First-principles data

Within LC-ωPBE-D3(BJ)/SMD//B3LYP-D4, OH⁻-induced Si–N bond scission at the SiF₂-NH unit of the silicon nitride model ring SiF₂NH(SiH₂NH)₂ in water (extra explicit waters: 3, etchant: 1 M, mechanism: associative) (remark: this method missed its lab check) is found to have a G_rel of the reactant complex (RC) at 25 °C, with the infinitely separated reactants set to zero of 34.1 kJ/mol, a free energy of the Si–O bond-forming transition state TS1 relative to the isolated reactants at 25 °C of 62.1 kJ/mol, a ΔG(INT1, adduct) at 25 °C relative to separated reactants of -23.0 kJ/mol, a Gibbs free energy of the second transition state (H transfer) relative to the separated reactants at 25 °C of 13.8 kJ/mol, a second-intermediate free energy referenced to the free reactants (adduct, 25 °C) of 9.2 kJ/mol and a Gibbs free energy of the product complex relative to the separated reactants at 25 °C of -71.0 kJ/mol.
Si-O bond breaking by OH⁻(aq) in SiO₂ modeled as a Si(OSiH₃)₂(OH)-OSiH₃ cluster (extra explicit waters: 3, etchant: 1 M, mechanism: associative) was studied in PBE0-D3(BJ)/SMD//B3LYP-D4 (remark: this method missed its lab check), where its G_rel of the reactant complex (RC) at 25 °C, with the infinitely separated reactants set to zero equals -23.9 kJ/mol, its free energy of TS1 with respect to the isolated reactants at 25 °C (Si–O formation with 2 H transfers) equals 51.6 kJ/mol, its ΔG of the adduct intermediate with respect to the separate reactants at 25 °C equals 5.5 kJ/mol, its Gibbs free energy of TS2 (Si–O bond cleavage) relative to the separated reactants at 25 °C equals 33.3 kJ/mol and its Gibbs free energy of the product complex relative to the separated reactants at 25 °C equals -17.1 kJ/mol.
Within LC-ωPBE-D3(BJ)/SMD//B3LYP-D4, Ga-O bond breaking by HF₂⁻(aq) in Ga₂O₃ modeled as a GaF₂(H₂O)-OGa(OH)₂(H₂O) cluster (explicit solvation by 3 further H2O, 1 mol dm⁻³ etchant, mechanism in which the metal first coordinates the new ligand) (remark: this method missed its lab check; includes the metal's uptake of water; the metal may hold too few waters; forms with a further bridge, which can be much lower, were left out) is found to have a G_rel of the reactant complex (RC) at 25 °C, with the infinitely separated reactants set to zero of -1.0 kJ/mol, a G(TS1) − G(separated reactants) for Ga–F bond formation with H transfer at 25 °C of 7.8 kJ/mol, a ΔG(INT1) at 25 °C relative to separated reactants (scissile bond intact, incoming non-water ligand coordinated to the metal) of -20.3 kJ/mol, a G_rel(TS2) at 25 °C (Ga–F bond making, isolated reactants = 0) of -3.7 kJ/mol, a ΔG(IM2) relative to isolated reactants (bond unbroken, new metal-bound group other than H₂O, T = 25 °C) of -37.4 kJ/mol and a relative Gibbs energy of TS3 (Ga-O scission, 25 °C, separated reactants = 0) of -9.5 kJ/mol.
Within LC-ωPBE-D3(BJ)/SMD//B3LYP-D4, F⁻ attack on a Si(OH)₃-OSiH₃ cluster representing SiO₂ with Si–O bond rupture in aqueous medium (extra explicit waters: 4, etchant: 1 M, mechanism: associative) (remark: this method missed its lab check) is found to have a G_rel of the reactant complex (RC) at 25 °C, with the infinitely separated reactants set to zero of 12.7 kJ/mol, a free energy of the Si–F bond-forming transition state TS1 relative to the isolated reactants at 25 °C of 43.6 kJ/mol, a ΔG of the adduct intermediate with respect to the separate reactants at 25 °C of 27.0 kJ/mol, a Gibbs free energy of TS2 (Si–O bond cleavage) relative to the separated reactants at 25 °C of 65.7 kJ/mol and a Gibbs free energy of the product complex relative to the separated reactants at 25 °C of 30.8 kJ/mol.
Within PBE0-D3(BJ)/SMD//B3LYP-D4, the aqueous cleavage of the Zn-O bond of Zn(OH)(H2O)2-OSn(OH)3 (a cluster model of an oxide of In, Ga, Zn or Sn, such as IGZO or ITO) by acid hydrolysis with H3O⁺ (extra explicit H2O: 3, etchant: 1 mol/L, reaction type: hydrolysis) (remark: this method missed its lab check; a structure keeps a stray imaginary mode; includes the metal's uptake of water; the metal may hold too few waters; forms with a further bridge, which can be much lower, were left out) is found to have a G_rel of the reactant complex (RC) at 25 °C, with the infinitely separated reactants set to zero of -113.6 kJ/mol.
Within ωB97M-V/SMD//B3LYP-D4, Si(OH)₃–OSi(OH)F₂ + H2O (aqueous Si–O cleavage assisted by H₃PO₄, SiO₂ cluster model) (extra explicit waters: 3, etchant: 1 M, mechanism: associative) (remark: this method missed its lab check) is found to have a G_rel of the reactant complex (RC) at 25 °C, with the infinitely separated reactants set to zero of -1.6 kJ/mol, a ΔG(INT1, adduct) at 25 °C relative to separated reactants of 38.3 kJ/mol, a second-intermediate free energy referenced to the free reactants (adduct, 25 °C) of 74.5 kJ/mol and a Gibbs free energy of the product complex relative to the separated reactants at 25 °C of 15.9 kJ/mol.
Within ωB97M-V/SMD//B3LYP-D4, the aqueous cleavage of the Si-Si bond of SiH(OSiH3)2-SiH3 (a cluster model of silicon's native oxide) by F⁻ (extra explicit waters: 3, etchant: 1 M, mechanism: associative) (remark: this method missed its lab check) is found to have a G_rel of the reactant complex (RC) at 25 °C, with the infinitely separated reactants set to zero of 30.5 kJ/mol, a free energy of the Si–F bond-forming transition state TS1 relative to the isolated reactants at 25 °C of 39.7 kJ/mol, a ΔG(INT1, adduct) at 25 °C relative to separated reactants of 22.0 kJ/mol, a free energy of intermediate 2, with the bond cleaved and a new group on the centre, relative to the isolated reactants at 25 °C of 35.2 kJ/mol, a Gibbs energy ΔG of transition state 3 (silicon–oxygen bond formation) at 25 °C with respect to the reactants at infinite separation of 48.7 kJ/mol and a relative Gibbs energy of IM3 at 25 °C (bond broken, new group bound to the center, separated reactants = 0) of 46.8 kJ/mol.
Y-O bond breaking by HF₂⁻(aq) in Y₂O₃ modeled as an YCl₂(H₂O)-OY(OH)₂(H₂O) cluster (explicit solvation by 3 further H2O, 1 mol dm⁻³ etchant, mechanism in which the metal first coordinates the new ligand) was studied in PBE0-D3(BJ)/SMD//B3LYP-D4 (remark: this method missed its lab check; includes the metal's uptake of water; the metal may hold too few waters; forms with a further bridge, which can be much lower, were left out), where its G_rel of the reactant complex (RC) at 25 °C, with the infinitely separated reactants set to zero equals -89.0 kJ/mol, its free energy of the Y–F bond-forming transition state TS1 relative to the isolated reactants at 25 °C equals -69.6 kJ/mol, its ΔG(INT1) at 25 °C relative to separated reactants (scissile bond intact, incoming non-water ligand coordinated to the metal) equals -116.1 kJ/mol, its G_rel(TS2) at 25 °C (Y–F bond making, isolated reactants = 0) equals -83.1 kJ/mol, its ΔG(IM2) relative to isolated reactants (bond unbroken, new metal-bound group other than H₂O, T = 25 °C) equals -140.0 kJ/mol and its G_rel of the 3rd TS (2 H transfers, T = 25 °C, separated reactants as reference) equals -114.1 kJ/mol.
the aqueous cleavage of the Si-Si bond of SiH(OH)-SiH2 in the ring SiH(OH)(SiH2)3 (a cluster model of amorphous silicon) by HF (3 further explicit waters, etchant at 1 mol/L, associative path) was studied in ωB97M-V/C-PCM//B3LYP-D4 (remark: this method missed its lab check), where its G_rel of the reactant complex (RC) at 25 °C, with the infinitely separated reactants set to zero equals 22.3 kJ/mol, its G(TS1) − G(separated reactants) for Si–F bond formation with H transfer at 25 °C equals 60.9 kJ/mol, its ΔG(INT1, adduct) at 25 °C relative to separated reactants equals 48.8 kJ/mol, its G_rel of the second TS (Si–Si bond rupture, 25 °C, zero at the isolated reactants) equals 61.0 kJ/mol, its free energy of intermediate 2, with the bond cleaved and a new group on the centre, relative to the isolated reactants at 25 °C equals 24.1 kJ/mol and its Gibbs free energy of the product complex relative to the separated reactants at 25 °C equals -136.1 kJ/mol.
breaking of the Si–Ge bond in the SiGe model compound SiH₂(GeH₃)-GeH₃ by HF combined with ethanoic acid under aqueous conditions (1 M pre-complexed etchant, +3 explicit H2O, associative route) was studied in LC-ωPBE-D3(BJ)/SMD//B3LYP-D4 (remark: this method missed its lab check), where its G_rel of the reactant complex (RC) at 25 °C, with the infinitely separated reactants set to zero equals 34.0 kJ/mol, its free energy of TS1 with respect to the isolated reactants at 25 °C (Si–F formation with 2 H transfers) equals 78.2 kJ/mol, its ΔG(INT1, adduct) at 25 °C relative to separated reactants equals 80.9 kJ/mol, its free energy of intermediate 2, with the bond cleaved and a new group on the centre, relative to the isolated reactants at 25 °C equals 111.2 kJ/mol and its Gibbs free energy of the product complex relative to the separated reactants at 25 °C equals -33.3 kJ/mol.
H₃PO₄-mediated Si–O bond scission in the SiO₂ model cluster SiF₃-OSi(OSiH₃)₃ in water (extra explicit waters: 3, etchant: 1 M, mechanism: associative) was studied in LC-ωPBE-D3(BJ)/SMD//B3LYP-D4 (remark: this method missed its lab check), where its G_rel of the reactant complex (RC) at 25 °C, with the infinitely separated reactants set to zero equals 21.0 kJ/mol, its ΔG(INT1, adduct) at 25 °C relative to separated reactants equals 10.8 kJ/mol, its second-intermediate free energy referenced to the free reactants (adduct, 25 °C) equals 35.1 kJ/mol, its relative Gibbs energy of TS3 (Si-O scission, 25 °C, separated reactants = 0) equals 47.4 kJ/mol and its Gibbs free energy of the product complex relative to the separated reactants at 25 °C equals 21.3 kJ/mol.
the aqueous cleavage of the Si-O bond of SiH3-OH by F⁻ (3 further explicit waters, etchant at 1 mol/L, associative path) was studied in LC-ωPBE-D3(BJ)/SMD//B3LYP-D4 (remark: this method missed its lab check), where its G_rel of the reactant complex (RC) at 25 °C, with the infinitely separated reactants set to zero equals 24.3 kJ/mol, its free energy of the Si–F bond-forming transition state TS1 relative to the isolated reactants at 25 °C equals 50.5 kJ/mol, its ΔG of the adduct intermediate with respect to the separate reactants at 25 °C equals 35.3 kJ/mol and its Gibbs free energy of the product complex relative to the separated reactants at 25 °C equals 36.5 kJ/mol.